Calculated properties

We ran DFT-r2SCAN on Ba2CoZnS4 [P4/mmm, tetragonal] (remark: doubtful) and found that its magnetization M is 0.25 μB/atom.
When wurtzite ZnSe is calculated with DFT-r2SCAN, the calculated band gap is 1.76 eV. Experiment gives it a band gap of 2.8 eV (wurtzite, 0 K, direct).
We ran RPBE on a sheet of CuCrO4 (remark: doubtful) and found that its magnetization M is 0.08 μB/atom.
We ran DFT-r2SCAN on hexagonal La2O3 [P-3m1, trigonal] and found that its density ρ is 6.606 g/cm³, its average nearest-neighbor distance ⟨d_NN⟩ is 2.435 Å, its lattice constant a is 3.931 Å, its length of lattice vector c is 6.120 Å and its shortest La–X distance (X any atom) is 2.363 Å. In experiments on it, the density is 6.51 g/cm³ (hexagonal, X-ray) and a = 3.93, c = 6.12 Å (hexagonal La2O3 type, X-ray diffraction).
We ran DFT-PBE on a sheet of WMoS4 (strained +1% along both in-plane axes) and found that its E_vac − E_CBM is 4.30 eV.
We ran PET-OMat-S+D3(BJ) (machine-learned potential) on Y2In3N5 [R-3m, rhombohedral] and found that its VRH shear modulus G is 88.93 GPa, its Young's modulus E in the Hill approximation is 226.2 GPa, its c11 is 314.9 GPa, its c12 is 108.1 GPa, its c13 is 91.50 GPa and its c33 is 280.3 GPa.
When a sheet of ScSbSeTe2 is calculated with DFT-PBEsol, the average nearest-neighbor distance ⟨d_NN⟩ is 2.829 Å, the thickness t measured between outermost atomic centres is 6.950 Å, the lattice constant a is 4.035 Å, the cell length b is 7.094 Å and the mean bond length between the Sc site and its 6 nearest neighbours is 2.848 Å.
We ran PET-OMat-S (machine-learned potential) on HfZrTaN3 [P-3m1, trigonal] and found that its ΔH_f is -1.53 eV atom⁻¹.
We ran DFT-r2SCAN on a sheet of Sb2S3 (in the unit cell of Sb2Se3) (remark: doubtful) and found that its directionally averaged hole effective mass (harmonic mean) is 0.743 m0.
When SiGe7 [P-43m] (-0.8% biaxial strain in the (111) plane) is calculated with DFT-HSE06, the calculated minimum vertical band gap is 1.057 eV.
We ran DFT-PBE on RuSi2 [Fm-3m, cubic] (in the unit cell of CoSi2) and found that its frequency of the lowest Γ-point optical mode (negative values denote imaginary frequencies) is 378.0 cm⁻¹.
When Mg14WGa [Amm2, orthorhombic] is calculated with PW91, the calculated band gap is 0.00 eV.
We ran PET-MAD-S 1.6+D3(BJ) (machine-learned potential) on In3Ga3P4Sb2 [Cm, monoclinic] and found that its ΔH_f is -0.30 eV atom⁻¹.
When Ti3Co3GeSi2 [P-6, hexagonal] is calculated with DFT (LDA), the calculated band gap is 0.00 eV.
We ran DFT-PBEsol on ZrTiSe4 [P-4m2, tetragonal] and found that its calculated band gap is 0.00 eV.
We ran DFT (LDA) on Rb2PdTe2 [Immm, orthorhombic] (biaxially strained by -1.5% in the (001) plane) (remark: without LO-TO splitting) and found that its highest-frequency Γ mode without LO–TO splitting is 216 cm⁻¹.
When Ca2BeF6 [Immm, orthorhombic] is calculated with DFT-PBEsol, the calculated band gap is 5.88 eV.
When hexagonal close-packed Ta is calculated with DFT-r2SCAN, the density of states within about 0.2 eV of the Fermi energy is 1.205 states/eV per atom.
When BaSrTi2O6 [I4mm, tetragonal] ([100] axis strained uniaxially by +1%) is calculated with DFT-PBEsol (remark: doubtful), the directionally averaged hole effective mass (harmonic mean) is 1.116 m0.
We ran DFT-PBE on Ni5Zn2Al3 [P4/mmm, tetragonal] (biaxially strained by +2% in the (100) plane) and found that its length of lattice vector c is 15.07 Å, its density ρ is 6.839 g/cm³, its average nearest-neighbor distance ⟨d_NN⟩ is 2.504 Å, its minimum first-shell distance around Zn is 2.528 Å, its longest center-to-vertex distance in the Zn coordination polyhedron is 3.043 Å and its ε_⊥ (normal to the (100) plane) is -2.673 %.
When NaAgLu2O4 [I-4m2, tetragonal] is calculated with DFT-PBEsol, the average ε_∞ is 4.732.
When Ru2CoPtAl4 [Cmmm, orthorhombic] is calculated with r²SCAN+rVV10, the magnetization M is 0.06 μB/atom.
When CdSnO3 [R3c] is calculated with DFT-PBE (remark: doubtful: it includes the strain energy of another functional's geometry), the ΔH_f is -1.38 eV atom⁻¹.
When HfSe2 [P-3m1] (at 2 GPa) is calculated with DFT (LDA), the mean atomic volume is 22.2 Å^3/atom.